Relaxed structures from a DFT study of As on Si's site next to Sc on Si's site in SiC (P63mc)

They can include metastable forms and reference structures, such as a clean host or a free molecule. Learned potentials proposed many of the starting structures, and made any amorphous part.

A periodic cell (AsC200ScSi198, charge +1, net moment 1 μB), relaxed in DD-r2SCAN (15.1% exact exchange):
400
Lattice="15.3472 0 0 -7.6736 13.291 0 0 0 20.0951" pbc="T T T"
Si 3.069 -0.001 -0.002
Si 13.809 2.657 0.018
Si -1.536 7.976 -0.002
Si -3.07 10.633 -0.002
C 3.07 0 1.885
C 6.138 0.001 1.883
C 1.548 2.664 1.867
C 4.607 2.661 1.879
C 7.666 2.661 1.877
C 10.716 2.667 1.856
C 0.011 5.326 1.867
C 3.073 5.319 1.881
C 6.139 5.318 1.882
C 9.205 5.319 1.881
C 12.265 5.327 1.867
C -1.535 7.975 1.885
C 1.538 7.976 1.879
C 4.605 7.974 1.882
C 7.673 7.975 1.882
C 10.739 7.978 1.88
C -3.07 10.633 1.883
C 0 10.632 1.883
C 3.068 10.625 1.877
C 6.139 10.629 1.881
C 9.209 10.629 1.88
C 1.532 13.29 1.881
C 4.598 13.264 1.856
C 7.676 13.275 1.867
C 13.805 2.654 1.958
Si 12.217 1.737 2.431
Si 0.052 1.741 2.503
Si 3.08 1.773 2.508
Si 6.137 1.773 2.507
Si 9.19 1.772 2.499
Si 1.538 4.433 2.5
Si 4.606 4.432 2.509
Si 7.671 4.433 2.508
Si 10.739 4.437 2.499
Si -1.536 4.492 2.503
Si -3.076 7.098 2.511
Si 0.005 7.098 2.508
Si 3.072 7.09 2.509
Si 6.14 7.089 2.509
Si 9.207 7.092 2.509
Si -4.605 9.747 2.51
Si -1.536 9.748 2.511
Si 1.534 9.745 2.507
Si 4.605 9.744 2.508
Si 7.675 9.745 2.509
Si -6.134 12.395 2.511
Si -3.069 12.404 2.511
Si -0.004 12.403 2.509
Si 3.059 12.39 2.499
Si 6.142 12.399 2.499
C 11.945 1.58 4.284
C 0.186 1.672 4.338
C -1.529 4.642 4.338
C 3.114 1.773 4.403
C 6.143 1.771 4.4
C 9.166 1.766 4.394
C 1.54 4.434 4.398
C 4.61 4.434 4.402
C 7.674 4.435 4.402
C 10.748 4.435 4.398
C -3.088 7.123 4.403
C 0.023 7.127 4.403
C 3.075 7.092 4.402
C 6.141 7.09 4.402
C 9.208 7.093 4.402
C -4.602 9.748 4.401
C 4.608 9.746 4.402
C 7.676 9.745 4.402
C -1.534 9.752 4.402
C 1.536 9.751 4.4
C -6.119 12.372 4.403
C -3.065 12.404 4.402
C -0.005 12.403 4.401
C 3.043 12.372 4.394
C 6.144 12.408 4.398
Sc 13.738 2.616 4.822
Si 6.138 0 5.023
Si 1.574 2.648 4.986
Si 4.622 2.663 5.023
Si 7.652 2.668 5.028
Si 10.657 2.683 5.043
Si 3.076 5.321 5.018
Si 6.14 5.322 5.023
Si 9.204 5.327 5.023
Si -3.069 5.361 5.019
Si 0.011 5.357 4.986
Si -4.611 7.989 5.025
Si -1.535 7.985 5.018
Si 1.548 7.988 5.023
Si 4.61 7.974 5.023
Si 7.673 7.975 5.024
Si -6.13 10.62 5.025
Si -3.069 10.634 5.022
Si -0.001 10.633 5.023
Si 3.067 10.61 5.028
Si 6.145 10.625 5.023
Si 4.582 13.204 5.043
Si -7.636 13.27 5.019
Si -4.596 13.287 5.018
Si 1.521 13.283 5.024
C 3.075 0 6.906
C 6.14 0.001 6.907
C 9.208 0 6.906
C 1.568 2.642 6.894
C 4.61 2.659 6.909
C 7.673 2.661 6.91
C 10.738 2.66 6.913
C -3.071 5.323 6.91
C 3.072 5.318 6.908
C 6.141 5.318 6.909
C 9.209 5.319 6.909
C 0.003 5.354 6.894
C -4.606 7.978 6.911
C -1.533 7.98 6.906
C 1.538 7.98 6.909
C 4.606 7.976 6.909
C 7.675 7.976 6.909
C -6.137 10.63 6.911
C -3.068 10.634 6.907
C 0.002 10.634 6.907
C 3.071 10.631 6.91
C 6.141 10.633 6.909
C -7.669 13.287 6.91
C 4.603 13.287 6.913
C 13.78 2.64 7.002
Si 1.542 0.86 7.544
Si 4.609 0.886 7.539
Si 7.672 0.887 7.539
Si 10.738 0.884 7.542
As -0.008 3.54 7.538
Si 6.142 3.549 7.543
Si 3.096 3.554 7.545
Si 9.2 3.551 7.547
Si -1.554 6.223 7.544
Si 1.557 6.222 7.545
Si 4.61 6.207 7.539
Si 7.674 6.206 7.539
Si 10.739 6.21 7.541
Si -3.071 8.865 7.538
Si 0.001 8.865 7.539
Si 3.074 8.862 7.543
Si 6.142 8.86 7.539
Si 9.208 8.861 7.542
Si -4.602 11.516 7.538
Si -1.534 11.52 7.537
Si 1.535 11.518 7.539
Si 4.606 11.509 7.547
Si 7.678 11.513 7.541
Si 13.816 0.867 7.559
Si 12.263 3.557 7.559
C 1.535 0.886 9.43
C 4.605 0.887 9.428
C 7.675 0.887 9.427
C 10.745 0.887 9.429
C 13.813 0.872 9.445
C 3.073 3.546 9.43
C 6.14 3.546 9.43
C 9.206 3.546 9.431
C 12.266 3.553 9.445
C -1.535 6.203 9.43
C 1.538 6.205 9.43
C 4.605 6.204 9.428
C 7.674 6.204 9.428
C 10.742 6.206 9.43
C -3.069 8.862 9.427
C 0.001 8.862 9.428
C 3.071 8.861 9.43
C 6.14 8.861 9.428
C 9.208 8.861 9.43
C -4.603 11.519 9.427
C -1.534 11.52 9.426
C 1.536 11.52 9.427
C 4.604 11.516 9.431
C 7.675 11.517 9.43
C 0.01 3.551 9.474
Si 6.14 0 10.05
Si -3.068 10.634 10.05
Si 0 10.635 10.05
Si 9.208 0 10.051
Si 1.559 2.648 10.069
Si 13.791 2.646 10.061
Si 4.61 2.657 10.053
Si 7.673 2.658 10.053
Si 10.736 2.659 10.059
Si 0.003 5.343 10.069
Si 3.075 5.32 10.056
Si 6.141 5.318 10.052
Si 9.207 5.32 10.053
Si 12.272 5.322 10.061
Si -4.604 7.977 10.052
Si -1.535 7.981 10.052
Si 1.536 7.981 10.053
Si 4.606 7.976 10.052
Si 7.674 7.976 10.051
Si -6.137 10.632 10.052
Si 3.069 10.633 10.053
Si 6.141 10.631 10.053
Si -4.599 13.288 10.052
Si 4.601 13.285 10.059
Si 7.675 13.284 10.061
C 0.002 -0.001 11.939
C 3.07 0 11.934
C 6.139 0 11.932
C 9.208 0 11.933
C 12.276 -0.001 11.938
C -1.534 2.659 11.936
C 1.536 2.658 11.94
C 4.604 2.658 11.934
C 7.673 2.658 11.934
C 10.741 2.658 11.938
C -3.069 5.32 11.939
C 0 5.318 11.94
C 3.07 5.317 11.934
C 6.139 5.317 11.933
C 9.208 5.317 11.934
C -4.603 7.976 11.934
C -1.534 7.976 11.934
C 1.535 7.975 11.934
C 4.605 7.975 11.933
C 7.674 7.975 11.933
C -6.138 10.633 11.934
C -3.069 10.634 11.932
C 0 10.634 11.932
C 3.069 10.633 11.934
C 6.139 10.633 11.934
Si 0 1.77 12.567
Si 3.073 1.77 12.568
Si 6.14 1.772 12.563
Si 9.207 1.771 12.565
Si 12.275 1.771 12.567
Si -1.537 4.432 12.567
Si 1.537 4.432 12.567
Si 4.606 4.431 12.563
Si 7.674 4.431 12.562
Si 10.742 4.431 12.565
Si -3.07 7.092 12.566
Si 0 7.094 12.568
Si 3.071 7.091 12.563
Si 6.14 7.089 12.562
Si 9.209 7.09 12.562
Si -4.603 9.748 12.563
Si -1.535 9.749 12.563
Si 1.534 9.748 12.563
Si 4.604 9.747 12.562
Si 7.675 9.747 12.562
Si -6.137 12.404 12.566
Si -3.068 12.405 12.563
Si 0 12.405 12.562
Si 3.068 12.404 12.565
Si 6.139 12.404 12.565
C 7.673 4.431 14.45
C 4.604 9.747 14.45
C 0 1.773 14.454
C 3.069 1.772 14.454
C 6.138 1.772 14.45
C 9.208 1.772 14.453
C 12.278 1.773 14.453
C -1.535 4.43 14.453
C 1.535 4.431 14.453
C 4.604 4.43 14.45
C 10.743 4.431 14.452
C -3.069 7.089 14.453
C 0 7.089 14.454
C 3.069 7.089 14.45
C 6.139 7.089 14.45
C 9.209 7.09 14.45
C -4.604 9.747 14.451
C -1.535 9.747 14.451
C 1.534 9.747 14.45
C 7.674 9.747 14.45
C -6.138 12.405 14.453
C -3.069 12.405 14.451
C -0.001 12.405 14.45
C 3.069 12.405 14.453
C 6.139 12.405 14.452
Si 0 -0.001 15.074
Si 3.07 -0.001 15.073
Si 6.138 0 15.072
Si 9.207 0 15.071
Si 12.278 -0.001 15.073
Si -1.535 2.658 15.074
Si 1.534 2.659 15.075
Si 4.605 2.658 15.072
Si 7.672 2.658 15.07
Si 10.742 2.659 15.073
Si -3.07 5.317 15.074
Si 0 5.316 15.075
Si 3.071 5.317 15.071
Si 6.139 5.317 15.071
Si 9.207 5.318 15.07
Si -4.605 7.976 15.072
Si -1.535 7.976 15.073
Si 1.535 7.976 15.072
Si 4.605 7.975 15.071
Si 7.674 7.975 15.071
Si -6.138 10.632 15.072
Si -3.07 10.633 15.072
Si -0.001 10.633 15.072
Si 3.069 10.632 15.07
Si 6.139 10.632 15.07
C -0.001 0 16.957
C 3.07 0 16.956
C 6.138 0 16.955
C 9.206 -0.001 16.954
C 12.278 0 16.957
C -1.535 2.658 16.957
C 1.533 2.659 16.959
C 4.604 2.658 16.954
C 7.672 2.658 16.953
C 10.743 2.659 16.957
C -3.07 5.316 16.957
C -0.001 5.315 16.959
C 3.07 5.317 16.953
C 6.138 5.317 16.953
C 9.207 5.318 16.952
C -4.604 7.976 16.954
C -1.535 7.975 16.956
C 1.534 7.975 16.954
C 4.604 7.974 16.953
C 7.673 7.975 16.954
C -6.138 10.633 16.954
C -3.07 10.633 16.956
C -0.001 10.633 16.955
C 3.068 10.632 16.953
C 6.139 10.631 16.952
Si 1.536 0.885 17.583
Si 4.604 0.886 17.583
Si 7.672 0.886 17.581
Si 10.74 0.885 17.578
Si 13.812 0.888 17.585
Si -0.003 3.543 17.588
Si 3.071 3.546 17.58
Si 6.138 3.545 17.58
Si 9.204 3.547 17.576
Si 12.279 3.544 17.585
Si -1.535 6.204 17.583
Si 1.536 6.203 17.58
Si 4.604 6.203 17.581
Si 7.672 6.203 17.581
Si 10.74 6.204 17.579
Si -3.07 8.861 17.583
Si 0 8.861 17.583
Si 3.069 8.86 17.58
Si 6.139 8.86 17.581
Si 9.208 8.861 17.581
Si -4.604 11.519 17.583
Si -1.535 11.519 17.583
Si 1.534 11.518 17.581
Si 4.604 11.515 17.576
Si 7.673 11.516 17.579
C 1.535 0.885 19.472
C 4.603 0.887 19.473
C 7.672 0.887 19.472
C 10.74 0.885 19.468
C 13.811 0.888 19.481
C -0.005 3.542 19.486
C 3.072 3.547 19.468
C 6.137 3.546 19.47
C 9.201 3.549 19.464
C 12.278 3.543 19.481
C -1.536 6.204 19.472
C 1.538 6.204 19.468
C 4.605 6.203 19.471
C 7.672 6.204 19.471
C 10.738 6.205 19.467
C -3.07 8.861 19.474
C 0 8.86 19.473
C 3.07 8.859 19.47
C 6.139 8.859 19.471
C 9.207 8.86 19.471
C -4.605 11.519 19.474
C -1.535 11.519 19.474
C 1.534 11.518 19.472
C 4.604 11.511 19.464
C 7.673 11.514 19.467
Si 6.137 0 20.092
Si 1.541 2.659 20.085
Si 4.604 2.66 20.09
Si 7.669 2.66 20.087
Si 10.731 2.662 20.07
Si 0.004 5.322 20.085
Si 3.071 5.318 20.09
Si 6.138 5.318 20.091
Si 9.205 5.32 20.088
Si 12.272 5.323 20.085
Si -4.606 7.976 20.091
Si 1.536 7.975 20.09
Si 4.604 7.974 20.091
Si 7.673 7.975 20.091
Si -6.139 10.631 20.091
Si -0.001 10.632 20.092
Si 3.068 10.628 20.087
Si 6.14 10.629 20.089
Si 1.532 13.29 20.088
Si 4.601 13.279 20.07
Si 7.676 13.283 20.085

A periodic cell (AsC200ScSi198), relaxed in DD-r2SCAN (15.1% exact exchange):
400
Lattice="15.3472 0 0 -7.6736 13.291 0 0 0 20.0951" pbc="T T T"
Si 3.068 0 0
Si 6.138 0.001 0
Si 9.208 0.001 0.001
Si 13.811 2.658 0.029
Si -1.536 7.975 0
Si -3.071 10.633 0
Si 0 10.633 0
C 3.069 0 1.885
C 6.138 0.001 1.884
C 9.207 0 1.885
C 1.55 2.664 1.863
C 4.608 2.661 1.879
C 7.668 2.661 1.879
C 10.724 2.665 1.861
C 13.81 2.657 1.94
C 0.012 5.328 1.863
C 3.072 5.319 1.88
C 6.138 5.318 1.881
C 9.204 5.319 1.88
C 12.263 5.328 1.863
C -1.536 7.976 1.885
C 1.538 7.978 1.879
C 4.604 7.974 1.881
C 7.672 7.974 1.881
C 10.738 7.978 1.879
C -3.071 10.633 1.884
C 0 10.633 1.884
C 3.068 10.628 1.879
C 6.138 10.629 1.88
C 9.208 10.629 1.879
C 4.6 13.272 1.861
C 7.676 13.274 1.863
Si 0.045 1.744 2.5
Si 12.225 1.742 2.5
Si 3.078 1.774 2.509
Si 6.139 1.774 2.51
Si 9.199 1.775 2.513
Si 1.535 4.431 2.498
Si 4.605 4.431 2.509
Si 7.672 4.431 2.51
Si 10.741 4.431 2.503
Si -1.537 4.484 2.5
Si -3.077 7.094 2.512
Si 0.005 7.096 2.509
Si 3.07 7.09 2.509
Si 6.139 7.089 2.51
Si 9.206 7.089 2.51
Si -4.607 9.746 2.511
Si -1.535 9.748 2.512
Si 1.536 9.747 2.51
Si 4.604 9.746 2.51
Si 7.673 9.746 2.51
Si -6.138 12.397 2.512
Si -3.069 12.405 2.512
Si -0.001 12.405 2.512
Si 3.067 12.397 2.513
Si 6.137 12.404 2.504
C 12.058 1.646 4.316
C 0.205 1.651 4.321
C -1.537 4.67 4.321
C 3.118 1.773 4.403
C 6.138 1.772 4.401
C 9.159 1.774 4.403
C 1.535 4.431 4.396
C 4.607 4.433 4.402
C 7.67 4.433 4.402
C 10.743 4.43 4.397
C -3.094 7.128 4.403
C 0.024 7.131 4.403
C 3.072 7.091 4.402
C 6.138 7.089 4.402
C 9.204 7.09 4.402
C -4.604 9.747 4.401
C 1.534 9.747 4.401
C 4.604 9.743 4.402
C 7.673 9.744 4.402
C -1.535 9.753 4.402
C -6.118 12.365 4.403
C -3.065 12.403 4.402
C -0.005 12.403 4.402
C 3.046 12.363 4.403
C 6.138 12.406 4.397
Sc 13.798 2.65 4.879
Si 6.139 0 5.02
Si 1.572 2.638 4.979
Si 10.703 2.641 5.007
Si 4.623 2.66 5.021
Si 7.657 2.66 5.023
Si 3.071 5.318 5.016
Si 6.14 5.32 5.021
Si 9.209 5.316 5.019
Si -3.076 5.357 5.007
Si 0.001 5.36 4.979
Si -1.538 7.983 5.015
Si 1.545 7.991 5.021
Si 4.607 7.975 5.021
Si 7.671 7.974 5.022
Si 10.733 7.988 5.023
Si -3.071 10.633 5.02
Si 0 10.634 5.02
Si 3.062 10.619 5.023
Si 6.138 10.634 5.019
Si 9.214 10.618 5.023
Si -7.642 13.266 5.007
Si -4.599 13.285 5.015
Si 1.529 13.288 5.018
Si 4.568 13.266 5.007
C 3.073 -0.001 6.906
C 6.139 0.001 6.907
C 9.208 0 6.907
C 1.567 2.642 6.894
C 4.61 2.659 6.909
C 7.67 2.66 6.91
C 10.74 2.657 6.905
C -3.072 5.321 6.908
C 3.07 5.317 6.908
C 6.139 5.317 6.908
C 9.208 5.317 6.907
C 0.001 5.354 6.894
C -1.534 7.979 6.906
C 1.538 7.98 6.909
C 4.604 7.975 6.908
C 7.673 7.975 6.908
C 10.739 7.978 6.911
C -3.069 10.634 6.907
C 0 10.634 6.907
C 3.069 10.63 6.91
C 6.138 10.633 6.907
C 9.208 10.629 6.911
C -7.671 13.287 6.908
C 4.601 13.29 6.905
C 13.786 2.644 7.048
Si 1.538 0.859 7.541
Si 4.608 0.885 7.536
Si 7.675 0.887 7.535
Si 10.743 0.887 7.535
As -0.005 3.542 7.55
Si 6.143 3.547 7.54
Si 9.207 3.544 7.535
Si 3.095 3.552 7.542
Si -1.557 6.22 7.541
Si 1.554 6.222 7.542
Si 4.609 6.206 7.537
Si 7.674 6.204 7.535
Si 10.739 6.206 7.537
Si -3.073 8.864 7.535
Si 0 8.865 7.536
Si 3.073 8.864 7.54
Si 6.139 8.862 7.536
Si 9.206 8.86 7.54
Si -4.604 11.515 7.535
Si -1.534 11.52 7.534
Si 1.535 11.52 7.535
Si 4.603 11.519 7.535
Si 7.674 11.515 7.537
Si 13.809 0.865 7.558
Si 12.257 3.553 7.558
C 1.533 0.886 9.43
C 4.604 0.886 9.427
C 7.673 0.887 9.427
C 10.744 0.887 9.43
C 13.813 0.868 9.449
C 3.073 3.546 9.43
C 6.139 3.546 9.43
C 9.205 3.545 9.428
C 12.262 3.554 9.449
C -1.536 6.202 9.43
C 1.537 6.206 9.43
C 4.604 6.203 9.428
C 7.673 6.203 9.427
C 10.741 6.205 9.429
C -3.07 8.861 9.427
C 0 8.862 9.427
C 3.07 8.861 9.43
C 6.139 8.861 9.427
C 9.207 8.861 9.43
C -4.604 11.519 9.427
C -1.535 11.519 9.426
C 1.535 11.52 9.427
C 4.603 11.517 9.428
C 7.674 11.517 9.429
C 0.015 3.553 9.485
Si 6.14 0 10.048
Si 9.208 0.001 10.048
Si 7.673 2.658 10.049
Si 6.14 5.318 10.049
Si 9.207 5.317 10.049
Si -4.606 7.976 10.049
Si 4.605 7.976 10.049
Si 7.673 7.975 10.049
Si -6.139 10.632 10.049
Si -3.069 10.634 10.048
Si 0 10.635 10.048
Si 3.069 10.634 10.049
Si 6.138 10.632 10.049
Si 1.56 2.647 10.071
Si 13.789 2.645 10.058
Si 4.61 2.657 10.051
Si 10.734 2.659 10.057
Si 0.003 5.344 10.071
Si 3.074 5.32 10.054
Si 12.27 5.321 10.06
Si -1.536 7.98 10.05
Si 1.536 7.982 10.051
Si -4.601 13.288 10.05
Si 4.599 13.284 10.057
Si 7.673 13.283 10.06
C 3.07 0 11.934
C 6.139 0 11.932
C 9.207 0 11.933
C -1.535 2.659 11.937
C 1.537 2.657 11.942
C 4.604 2.658 11.933
C 7.673 2.658 11.933
C 10.74 2.657 11.939
C -3.07 5.32 11.94
C 0 5.32 11.942
C 3.069 5.317 11.934
C 6.139 5.317 11.932
C 9.208 5.317 11.933
C -4.604 7.976 11.933
C -1.535 7.976 11.934
C 1.534 7.976 11.933
C 4.604 7.975 11.932
C 7.673 7.975 11.932
C -6.139 10.633 11.933
C -3.07 10.633 11.932
C -0.001 10.634 11.932
C 3.068 10.634 11.933
C 6.138 10.633 11.933
C -7.671 13.289 11.94
C 4.601 13.29 11.939
Si -0.001 1.769 12.567
Si 3.073 1.77 12.568
Si 6.14 1.772 12.562
Si 9.206 1.771 12.565
Si 12.274 1.771 12.566
Si -1.538 4.432 12.567
Si 1.537 4.432 12.568
Si 4.606 4.431 12.562
Si 7.673 4.43 12.561
Si 10.741 4.431 12.565
Si -3.071 7.092 12.566
Si -0.001 7.094 12.568
Si 3.07 7.091 12.562
Si 6.139 7.089 12.561
Si 9.208 7.089 12.561
Si -4.604 9.748 12.561
Si -1.535 9.749 12.562
Si 1.534 9.749 12.562
Si 4.603 9.748 12.561
Si 7.673 9.747 12.561
Si -6.137 12.404 12.566
Si -3.068 12.405 12.562
Si 0 12.405 12.561
Si 3.067 12.405 12.565
Si 6.138 12.404 12.565
C 6.138 1.772 14.45
C 4.604 4.43 14.45
C 7.673 4.43 14.449
C 3.069 7.089 14.45
C 6.138 7.089 14.449
C 9.208 7.089 14.449
C -4.604 9.748 14.45
C 1.533 9.748 14.45
C 4.603 9.747 14.449
C 7.674 9.747 14.449
C -0.001 1.773 14.453
C 3.069 1.772 14.454
C 9.207 1.772 14.453
C 12.277 1.773 14.453
C -1.535 4.431 14.453
C 1.534 4.431 14.453
C 10.742 4.431 14.452
C -3.07 7.09 14.453
C -0.001 7.09 14.454
C -1.535 9.748 14.451
C -6.138 12.405 14.453
C -3.07 12.405 14.45
C -0.001 12.405 14.45
C 3.068 12.405 14.453
C 6.138 12.405 14.452
Si -0.001 0 15.074
Si 3.07 -0.001 15.074
Si 6.139 0 15.072
Si 9.207 0 15.073
Si 12.277 0 15.074
Si -1.536 2.658 15.075
Si 1.534 2.658 15.075
Si 4.605 2.658 15.072
Si 7.673 2.658 15.072
Si 10.742 2.659 15.074
Si -3.071 5.317 15.075
Si -0.001 5.317 15.075
Si 3.07 5.318 15.071
Si 6.139 5.317 15.071
Si 9.207 5.318 15.071
Si -4.605 7.976 15.072
Si -1.536 7.977 15.074
Si 1.535 7.976 15.072
Si 4.604 7.975 15.071
Si 7.673 7.975 15.071
Si -6.139 10.633 15.072
Si -3.07 10.633 15.072
Si -0.001 10.634 15.072
Si 3.068 10.633 15.072
Si 6.138 10.632 15.071
C -0.001 0 16.957
C 3.07 0 16.955
C 6.138 0 16.955
C 9.207 0 16.955
C 12.278 0 16.956
C -1.535 2.659 16.957
C 1.534 2.659 16.957
C 4.604 2.658 16.953
C 7.672 2.658 16.953
C 10.743 2.659 16.956
C -3.07 5.316 16.957
C 0 5.316 16.957
C 3.07 5.318 16.952
C 6.138 5.317 16.953
C 9.206 5.318 16.951
C -4.605 7.976 16.953
C -1.535 7.976 16.955
C 1.534 7.976 16.953
C 4.604 7.975 16.953
C 7.673 7.975 16.953
C -6.139 10.633 16.953
C -3.07 10.633 16.955
C -0.001 10.633 16.955
C 3.068 10.633 16.953
C 6.138 10.632 16.951
Si 1.535 0.886 17.584
Si 4.604 0.886 17.584
Si 7.673 0.886 17.584
Si 10.741 0.886 17.584
Si 13.812 0.889 17.589
Si -0.003 3.543 17.589
Si 3.071 3.546 17.581
Si 6.138 3.545 17.582
Si 9.206 3.546 17.58
Si 12.279 3.543 17.589
Si -1.536 6.204 17.584
Si 1.536 6.204 17.581
Si 4.604 6.203 17.582
Si 7.673 6.203 17.582
Si 10.74 6.204 17.581
Si -3.07 8.861 17.584
Si -0.001 8.861 17.584
Si 3.069 8.861 17.582
Si 6.138 8.861 17.582
Si 9.207 8.861 17.582
Si -4.605 11.519 17.584
Si -1.535 11.519 17.585
Si 1.534 11.519 17.584
Si 4.604 11.517 17.58
Si 7.673 11.517 17.581
C 1.535 0.885 19.47
C 4.604 0.887 19.473
C 7.673 0.887 19.473
C 10.741 0.886 19.47
C 13.812 0.889 19.479
C -0.003 3.543 19.48
C 3.073 3.547 19.466
C 6.138 3.546 19.47
C 9.203 3.548 19.465
C 12.279 3.543 19.479
C -1.536 6.204 19.47
C 1.538 6.205 19.466
C 4.605 6.204 19.471
C 7.672 6.204 19.471
C 10.738 6.205 19.466
C -3.071 8.861 19.473
C 0 8.861 19.473
C 3.07 8.86 19.47
C 6.138 8.859 19.471
C 9.207 8.86 19.47
C -4.605 11.519 19.473
C -1.535 11.519 19.474
C 1.534 11.519 19.473
C 4.604 11.514 19.465
C 7.673 11.514 19.466
Si 1.54 2.661 20.086
Si 4.605 2.66 20.091
Si 7.672 2.66 20.092
Si 10.735 2.661 20.086
Si 0.004 5.321 20.086
Si 3.071 5.318 20.09
Si 6.138 5.317 20.092
Si 9.205 5.318 20.091
Si 12.271 5.321 20.086
Si 1.536 7.975 20.091
Si 4.604 7.975 20.092
Si 7.672 7.975 20.093
Si 10.74 7.975 20.092
Si 3.07 10.631 20.092
Si 6.138 10.631 20.091
Si 9.207 10.631 20.092
Si 4.602 13.284 20.086
Si 7.673 13.284 20.086
